Simulation summary

- rhombohedral SrMgPt4Sn2 [R-3m, rhombohedral]: r2SCAN volume 20.2 Å³/atom
- trigonal In4P [P-3m1, trigonal]: r2SCAN volume 25.3 Å³/atom
- ScTa3 [Fm-3m]: HSE06 density of states within about 0.2 eV of the Fermi level 1.165 states/eV per atom, mean Fermi velocity 3.867 10⁵ m/s
- rhombohedral In3GaNAs3 [R3m, rhombohedral]: GFN1-xTB (tight binding) volume 23.8 Å³/atom
- cubic ReFe2Al [F-43m, cubic]: SevenNet-0 (machine-learned potential) bulk modulus 200 GPa
- hexagonal In2Bi3Sb [P-6m2, hexagonal], ε_[0001] = -3%, uniaxial: r2SCAN computed band gap 0.00 eV
- tetragonal FeNi2Al3 [P4/mmm, tetragonal]: PBEsol volume 11.6 Å³/atom
- orthorhombic Ti3SiB [Cmcm, orthorhombic], at 2 GPa: r2SCAN longest distance from B to its first shell of neighbours 2.202 Å, change in volume -1.302 %
- cubic TaCo2 [Fd-3m, cubic], ferromagnetically ordered: PBEsol net magnetic moment 0.18 μB/atom
- In6GaN6Sb [R3m]: PBEsol volume 16.9 Å³/atom
- hexagonal UIr6Ge6 [P6/mmm, hexagonal]: PBEsol (remark: not the ground state) density 14.71 g/cm³, mean distance to the nearest neighbour 2.538 Å, lattice constant a 5.480 Å, lattice constant c 7.929 Å, mean distance from the Ir site to its 10 nearest neighbours 2.678 Å
- Li8SnGeO8 [Amm2], +3% shear strain between [010] and [001]: PBEsol mean electron effective mass 0.58 m_e
- triclinic C11H8BrN3O [P-1, triclinic], at 3 GPa: rev-vdW-DF2 (remark: doubtful) mean electron effective mass 2.47 m_e
- tetragonal Ti4O5 [I4/m, tetragonal], biaxial ε∥ = +1%, (001) plane: GFN1-xTB (tight binding) volume 10.0 Å³/atom
- monoclinic Cd5HgO6 [C2/m, monoclinic], under biaxial strain of +1.6% in the (001) plane, other dimensions fixed: optB88-vdW computed band gap 0.00 eV
- tetragonal Mg2HfIn [P4/mmm, tetragonal]: PBEsol formation energy -0.11 eV/atom